Simulation summary

Formula & Symmetry & System & Method & Remark & Result \\
\hline
tetragonal TiBaO3 & P4mm & cleavage fracture on (110) planes, tetragonal perovskite, split-plane cut with one layer's atoms apportioned to the two halves, both faces O-terminated & r²SCAN & in r2SCAN the structure is unstable, or nearly so, even before it's strained; this cut was chosen for its relaxed work, and a flat one may break fewer bonds & unrelaxed separation energy at an opening displacement of 1.05 Å 2.456 J/m2; unrelaxed separation energy at an opening displacement of 1.4 Å 3.124 J/m2; unrelaxed separation energy at an opening displacement of 1.9 Å 3.719 J/m2; unrelaxed separation energy at an opening displacement of 2.6 Å 4.107 J/m2; unrelaxed separation energy at an opening displacement of 3.6 Å 4.293 J/m2; unrelaxed cleavage energy at full separation 4.364 J/m2 \\
AlN & P63mc & cleavage through a sheet of Sn on Al sites in the (10-10) plane, wurtzite structure, 1.62 Sn per nm² or 1 per 4 primitive cells of the plane, neutral cell, cut between atomic planes 1.79 Å apart, with Al and N outermost on both sides & r²SCAN & - & unrelaxed cleavage energy at full separation 5.224 J/m2 \\
cubic Cu & Fm-3m & decohesion at a (111) layer of bismuth atoms substituting for copper, 1 Bi per 9 primitive in-plane unit cells (planar density 2.01 × 10¹⁴ cm⁻²), electrically neutral cell, fracture plane between layers initially 2.06 Å apart & r²SCAN & - & unrelaxed separation energy at an opening displacement of 0.25 Å 0.240 J/m2; unrelaxed separation energy at an opening displacement of 0.45 Å 0.585 J/m2; unrelaxed separation energy at an opening displacement of 0.65 Å 0.944 J/m2; unrelaxed separation energy at an opening displacement of 0.9 Å 1.341 J/m2; unrelaxed separation energy at an opening displacement of 1.4 Å 1.908 J/m2; unrelaxed separation energy at an opening displacement of 2.2 Å 2.345 J/m2 \\
CoSi2 & Fm-3m & cleavage through a sheet of Mo on Co sites in the (111) plane, fluorite-type structure, 2.05 Mo per nm² or 1 per 4 primitive cells of the plane, neutral cell, cut between atomic planes 1.53 Å apart, with Si outermost on both sides & r²SCAN & - & unrelaxed separation energy at an opening displacement of 0.25 Å 0.381 J/m2; unrelaxed separation energy at an opening displacement of 0.45 Å 0.939 J/m2; unrelaxed separation energy at an opening displacement of 0.65 Å 1.494 J/m2; unrelaxed separation energy at an opening displacement of 0.9 Å 2.067 J/m2; unrelaxed separation energy at an opening displacement of 1.4 Å 2.763 J/m2; unrelaxed separation energy at an opening displacement of 2.2 Å 3.149 J/m2 \\